DFT-r2SCAN gives Au3Cu2 [I4/mmm] a formation energy from the elements of -0.1 eV atom⁻¹.